Compound  Symmetry  Functional  Drude plasma frequency [eV]  r.m.s. Fermi speed [×10⁵ m/s]  ρ0λ product [×10⁻¹⁶ Ω m²]  Lowest plasma frequency ωp [eV]  ħω_p (max) [eV]  Product of bulk resistivity and mean free path (ρ0λ) along the optimal axis [×10⁻¹⁶ Ω m²]
La2RhPt3P4  P-4m2  r²SCAN  2.97  4.37  29.2  2.70  3.10  25.3
PuRe2SiC  Cmcm  r²SCAN  2.37  2.32  23.0  1.61  3.10  14.4
TiV3Zn2C2  P3m1  r²SCAN  2.49  2.14  18.9  2.03  2.69  16.4
Zr5MnRu4  P4/mmm  r²SCAN  3.75  4.46  16.8  3.44  3.90  15.2
BaNi5InP2  P4/mmm  r²SCAN  4.20  4.31  12.6  2.50  4.83  9.42
Ag3Au4Ga4  P-1  r²SCAN  5.90  8.94  13.8  5.28  6.72  11.7
Ca2LaZn6  P6/mmm  r²SCAN  4.46  5.16  14.1  3.89  5.41  10.4
HfNi4B4  P4_2/nmc  r²SCAN  4.05  3.62  11.8  3.63  4.24  11.1